DFT results

At the r²SCAN level, tetragonal NaTi₂N₃ in I4/mmm, tetragonal shows a ρ_calc of 3.63 g/cc and a crystal binding energy relative to isolated atoms of 5.61 eV/atom. According to r2SCAN+rVV10, monoclinic Cs₄Ge₂BrCl₇ in Cm, monoclinic has a ρ_calc of 3.44 g/cc, an energy relative to competing phases of 25 meV atom⁻¹ and a crystal binding energy relative to isolated atoms of 3.31 eV/atom. At the vdW-DF-cx level, tetragonal Li₂PdPtH₂ in P4/mmm, tetragonal shows a ρ_calc of 8.96 g/cc, an energy relative to competing phases of 32 meV atom⁻¹ and a total DOS at the Fermi energy of 0.21 per eV per atom. According to r2SCAN+rVV10, cubic K₆SiO₄Br₂ in F4̄3m, cubic has a ρ_calc of 2.53 g/cc and a crystal binding energy relative to isolated atoms of 3.85 eV/atom. At the r²SCAN level, trigonal LaNi₅H₄ in P3m1, trigonal shows a ρ_calc of 7.55 g/cc, an energy relative to competing phases of 145 meV atom⁻¹, a crystal binding energy relative to isolated atoms of 3.84 eV/atom and a total DOS at the Fermi energy of 0.42 per eV per atom. According to r²SCAN, rhombohedral LiNbMoO₆ in R3, rhombohedral has a ρ_calc of 4.62 g/cc, an energy relative to competing phases of 32 meV atom⁻¹ and a crystal binding energy relative to isolated atoms of 5.87 eV/atom. At the r²SCAN level, trigonal NaLiTl in P3̄m1, trigonal shows a ρ_calc of 5.46 g/cc and an energy relative to competing phases of 59 meV atom⁻¹. According to r2SCAN+rVV10, tetragonal ScSbTe in P4/nmm, tetragonal has a ρ_calc of 6.45 g/cc, an energy relative to competing phases of 53 meV atom⁻¹, a crystal binding energy relative to isolated atoms of 4.17 eV/atom and a total DOS at the Fermi energy of 0.17 per eV per atom.